Simulation summary

crystal  symmetry  system  expt.  method  remark  result
Ca₇CrSi₈Te₈O₄₈  C2, No. 5  -  -  r²SCANh  the magnetic order is undecided  magnetic moment per atom 0.1 μ_B/atom
monoclinic copper germanium sulfide  -  -  density 4.36 g/cm³  r²SCAN+rVV10  -  ρ_calc 4.54 g/cm3; formation energy ΔEcp relative to the most competing phases 8 meV atom⁻¹; E_coh 4.01 eV atom⁻¹
Y₃Ni₂In₃  P6̄2m, No. 189  -  -  r²SCAN  -  ρ_calc 6.86 g/cm3; formation energy ΔEcp relative to the most competing phases 47 meV atom⁻¹; E_coh 4.14 eV atom⁻¹; Fermi-level density of states 0.65 per eV per atom
wurtz-kesterite copper zinc silicon selenide  -  -  -  HSE06  -  magnetic moment per atom 0.0 μ_B/atom
Mg₂Ga₂O₅  R3m, No. 160  -  -  HSE06  -  HSE06 conduction-band complexity factor 1; HSE06 conduction-band effective mass in the light-mass direction 0.28 m_e; me* (HSE06, heaviest direction) 0.35 m_e; smallest HSE06 direct gap between the first and second conduction bands near the band edge 1.58 eV; assured electron Fermi-surface complexity factor Nv*K* at the HSE06 level 1; assured HSE06 electron DOS effective mass 0.30 m_e
K8Li8Pb7GeF48  P312  -  -  PBE0  -  calculated bandgap energy 6.7 eV
InSe2  C2/m  -  -  r²SCAN+rVV10  -  bulk elastic modulus 34 GPa
DyBi3O6  R-3  -  -  r²SCAN  -  volume 17 Å3/atom
Mg2C  Fm-3m  interstitial Al  -  the study of a defect in DD-RSH-CAM (with r²SCAN's lattice and size correction)  -  DD-RSH-CAM energy separation between the deepest defect level and the nearer of the VBM and CBM 0.57 eV
Nb3Rh  Pm-3n  (100) surface  -  r²SCAN+rVV10  -  specific surface energy 3.0 J/m²
Ca₃Si₂P₄  P2₁/c, No. 14  antisite Si on the P sublattice (SiP)  -  the study of a defect (r²SCAN, against HSE06's band edges)  -  E_f(defect) at EF = (EV + EC)/2 for the most favorable chemical potentials 0.95 eV
Ba₆In₇O₁₆  I4̄3d, No. 220  -  -  r²SCAN  -  G-modulus 21 GPa; Young's modulus 58 GPa